Computed values

With PBE+D3, we obtain for Vac_O^0 (site 3 of 4) in orthorhombic ordered Sn0.5Ge0.25Si0.25O2 [No. 35] (24-atom cell, from the pure elements) (remark: doubtful: it includes the strain energy of another functional's geometry) a defect formation energy of 3.3 eV.